DFT results

HSE06 hybrid DFT run on 2H-copper aluminum oxide(11-20) (P63/mmc, No. 194), 7.1 Å slab finished: calculated band gap = 2.95 eV